Calculated properties

Task: estimate the r²SCAN result for Sr3Cu5O10 (P-1).
Answer: magnetic moment per atom 0.00 μB per atom

Task: estimate the GGA-PBE result for NbSeCl3 (P2/c).
Answer: magnetic moment per atom 0.00 μB per atom

Task: estimate the GGA-PBE result for URu2Sn (Fm-3m).
Answer: magnetic moment per atom 0.50 μB per atom

Task: estimate the GGA-PBE result for W (Pm-3n).
Answer: magnetic moment per atom 0.00 μB per atom

Q: What does r2SCAN+U give for Sr2TiTaO6 (P-1)?
A: The magnetic moment per atom is 0.00 μB per atom.

Q: What does r²SCAN give for Na3ScF6 (sodium hexafluoroscandate) (Fm-3m)?
A: The magnetic moment per atom is 0.00 μB per atom.

Task: estimate the r2SCAN+rVV10 result for Cs2LiBr3 (Pmmm).
Answer: magnetic moment per atom 0.00 μB per atom

Q: What does r²SCAN give for Ta9Ni2Os2C7 (I4/mmm)?
A: The magnetic moment per atom is 0.00 μB per atom.

Q: What does r²SCAN give for Np2Zr3Si4 (P63/mcm)?
A: The magnetic moment per atom is 0.00 μB per atom.

Task: estimate the r²SCAN result for scheelite-type thorium germanate.
Answer: magnetic moment per atom 0.00 μB per atom

Task: estimate the r²SCAN result for Ac2NiMnO6 (R-3).
Answer: magnetic moment per atom 0.50 μB per atom

Q: What does GGA-PBE give for MoNi8 (P-31m)?
A: The magnetic moment per atom is 0.00 μB per atom.

Q: What does r2SCAN+rVV10 give for NaBaP (F-43m)?
A: The magnetic moment per atom is 0.00 μB per atom.

Q: What does r2SCAN+U give for CrU(PO4)2 (Cm) (remark: the magnetic order is undecided)?
A: The magnetic moment per atom is 0.17 μB per atom.

Task: estimate the r²SCAN result for Rb4Au5 (Pmmm).
Answer: magnetic moment per atom 0.00 μB per atom

Q: What does r2SCAN+U give for MnO(OH) (manganese oxyhydroxide) (P1)?
A: The magnetic moment per atom is 0.00 μB per atom.

Q: What does GGA-PBE give for MnNi3N (Pm-3m)?
A: The magnetic moment per atom is 1.05 μB per atom.

Task: estimate the r²SCAN result for NaBH4 (R3).
Answer: magnetic moment per atom 0.00 μB per atom

Q: What does r²SCAN give for Ta3VRe2Al2 (C2)?
A: The magnetic moment per atom is 0.00 μB per atom.

Q: What does r²SCAN give for GdPtAs (P63mc)?
A: The magnetic moment per atom is 2.36 μB per atom.

Q: What does GGA-PBE give for Cs2Pt3S4 (Fmmm)?
A: The magnetic moment per atom is 0.00 μB per atom.

Task: estimate the r²SCAN result for Y2Ni8Be9 (R-3m).
Answer: magnetic moment per atom 0.00 μB per atom

Task: estimate the r²SCAN result for CsVF3 (R-3m).
Answer: magnetic moment per atom 0.00 μB per atom

Task: estimate the r²SCAN result for KFe3O6·2H2O (P1).
Answer: magnetic moment per atom 0.19 μB per atom